DFT results

DFT-r2SCAN run on Si substituting for Al at the Σ5 (310)[001] symmetric tilt grain boundary in CsCl-type NiAl, substituting for Al 1.3 Å from the boundary plane, one solute atom per 0.78 nm² (remark: not checked against measurements) finished: bulk-to-segregation-site energy difference for the solute, substitutional in bulk NiAl as reference (negative = exothermic segregation) = -0.26 eV